{"compound": "gas-phase ligand exchange Ni(CH2CHCH2)Cp + In(CH3)3 → Ni(CH3)Cp + In(CH2CHCH2)(CH3)2", "method": "ωB97M-V//ωB97X-D3(BJ)", "remark": "not checked against measurements; the saddle lies below the separated products; part of the path wasn't followed, so the barrier may be higher", "activation enthalpy at 298 K (from separated reactants, singlet path) [kJ/mol]": 64.9}
{"compound": "gas-phase silyl group transfer between Ta(CH₃O)₅ and SiH₄ producing Ta(CH₃O)₄(SiH₃) and CH₃OH", "method": "ωB97M-V//ωB97X-D3(BJ)", "remark": "not checked against measurements", "activation enthalpy at 298 K (from separated reactants, singlet path) [kJ/mol]": 131.8}
{"compound": "gas-phase conversion of SiBrI₃ to SiI₄ via protonolysis by HI with release of HBr", "method": "r2SCAN-D4//ωB97X-D3(BJ)", "remark": "the same calculation in ωB97M-V missed its lab check on activation energies", "activation enthalpy at 298 K (from separated reactants, singlet path) [kJ/mol]": 155.4}
{"compound": "gas-phase conversion of InHCl₂ to InH₂Cl via protonolysis by H₂ with release of HCl", "method": "CCSD(T)//ωB97X-D3(BJ)", "remark": "the same calculation in ωB97M-V missed its lab check on activation energies; its basis overbinds saddles with such heavy atoms, so the barrier is probably too low", "activation enthalpy at 298 K (from separated reactants, singlet path) [kJ/mol]": 128.8}
{"compound": "the gas-phase abstraction Al(CH3CH(CH3)O)(CH3)2 + H → Al(CH3C(CH3)O)(CH3)2 + H2", "method": "PW6B95-D3(BJ)//ωB97X-D3(BJ)", "remark": "the same calculation in ωB97M-V missed its lab check on activation energies", "activation enthalpy at 298 K (from separated reactants, doublet path) [kJ/mol]": 4.2}
{"compound": "gas-phase ligand substitution of Ti(CH₃)Cl₃ with SiH₃N(CH₃)₂, giving Ti(N(CH₃)₂)Cl₃ and releasing SiH₃CH₃", "method": "ωB97M-V//ωB97X-D3(BJ)", "remark": "not checked against measurements", "activation enthalpy at 298 K (from separated reactants, singlet path) [kJ/mol]": 65.4}
{"compound": "gas-phase protolysis of the tantalum complex Ta(N(CH₃)₂)5 by H₂O₂ to give Ta(N(CH₃)₂)4(OOH) + HN(CH₃)₂", "method": "PBE0-D3(BJ)//ωB97X-D3(BJ)", "remark": "the same calculation in ωB97M-V missed its lab check on activation energies; part of the path wasn't followed, so the barrier may be higher", "activation enthalpy at 298 K (from separated reactants, singlet path) [kJ/mol]": -37.3}
{"compound": "gas-phase ligand exchange CrO₂Cl₂ + (CH₃)₃CNH₂ → CrO₂((CH₃)₃CNH)Cl + HCl", "method": "PW6B95-D3(BJ)//ωB97X-D3(BJ)", "remark": "the same calculation in ωB97M-V missed its lab check on activation energies", "activation enthalpy at 298 K (from separated reactants, singlet path) [kJ/mol]": 39.3}
{"compound": "gas-phase insertion reaction of SiHCl with SiBr₄ giving SiHBrClSiBr₃", "method": "CCSD(T)//ωB97X-D3(BJ)", "remark": "the same calculation in ωB97M-V missed its lab check on activation energies; its basis overbinds saddles with such heavy atoms, so the barrier is probably too low", "activation enthalpy at 298 K (from separated reactants, singlet path) [kJ/mol]": 12.2}
{"compound": "homogeneous gas reaction in which AlH₂(C₂H₅) and SiH₄ swap ligands to yield AlH₃ and SiH₃CH₂CH₃", "method": "r2SCAN-D4//ωB97X-D3(BJ)", "remark": "not checked against measurements", "activation enthalpy at 298 K (from separated reactants, singlet path) [kJ/mol]": 70.1}
{"compound": "gas-phase conversion of Hf(CH₃O)(NH₂)₃ to Hf(NH₂)₄ via protonolysis by NH₃ with release of CH₃OH", "method": "ωB97M-V//ωB97X-D3(BJ)", "remark": "this method missed its lab check on activation energies; the saddle lies below the separated products", "activation enthalpy at 298 K (from separated reactants, singlet path) [kJ/mol]": 33.7}
{"compound": "gas-phase silylation Pt(MeCp)(CH3)3 + SiHCl3 → Pt(SiCl3)(MeCp)(CH3)2 + CH4", "method": "PW6B95-D3(BJ)//ωB97X-D3(BJ)", "remark": "not checked against measurements; part of the path wasn't followed, so the barrier may be higher", "activation enthalpy at 298 K (from separated reactants, singlet path) [kJ/mol]": 122.0}
{"compound": "protolysis reaction SnCl₄(g) + CH₃C(O)OH(g) → Sn(CH₃C(O)O)Cl₃(g) + HCl(g)", "method": "ωB97M-V//ωB97X-D3(BJ)", "remark": "this method missed its lab check on activation energies", "activation enthalpy at 298 K (from separated reactants, singlet path) [kJ/mol]": 37.2}
{"compound": "gas-phase conversion of WF₆ to W(PH₂)F₅ via protonolysis by PH₃ with release of HF", "method": "CCSD(T)//ωB97X-D3(BJ)", "remark": "the same calculation in ωB97M-V missed its lab check on activation energies; its basis overbinds saddles with such heavy atoms, so the barrier is probably too low", "activation enthalpy at 298 K (from separated reactants, singlet path) [kJ/mol]": 169.5}
{"compound": "gas-phase abstraction Rh(acac)(cod) + CH3 → Rh(cyclo[CH2CH2CHCHCH2CHCHCH])(acac) + CH4", "system": "acac: acetylacetonate, cod: 1,5-cyclooctadiene", "method": "PBE0-D3(BJ)//ωB97X-D3(BJ)", "remark": "the same calculation in ωB97M-V missed its lab check on activation energies", "activation enthalpy at 298 K (from separated reactants, doublet path) [kJ/mol]": 17.8}
{"compound": "protolysis of cyclopentadienyl(nitrosyl)nickel by HCl in the gas phase, giving NiCl(NO) and cyclopentadiene", "method": "r2SCAN-D4//ωB97X-D3(BJ)", "remark": "the same calculation in ωB97M-V missed its lab check on activation energies; spin-contaminated; part of the path wasn't followed, so the barrier may be higher; a lower saddle may exist", "activation enthalpy at 298 K (from separated reactants, singlet path) [kJ/mol]": 75.0}